DFT results

1. bare Si(100), with buckled dimers (p(2×2)), surface Si atom (bonded to 4 Si, and to Ti of the adsorbate; 1.6 Å below the adsorbate-free surface's top heavy atom) beside reacted TiI4 (split into I3Ti (on Si) and I (on Si)), coverage 0.85 per nm²: r2SCAN+rVV10 (remark: other products may be lower) minimum Si–Si bond length 2.33 Å, largest bond length d(Si–Si) 2.37 Å, Si–Ti bond length to the adsorbate 2.98 Å